Q: What does optB88-vdW give for CSe$_{2}$ (carbon diselenide) in P4$_{2}$/mnm (started as P41212)?
A: The structural energy difference relative to the P42/mnm form is -6.72 meV per atom.

Q: What does HISS+SOC give for TaS$_{2}$ (tantalum disulfide) in Pa$\bar{3}$ (remark: doubtful: it includes the strain energy of another functional's geometry)?
A: The structural energy difference relative to the P42/mnm form is 311.2 meV per atom.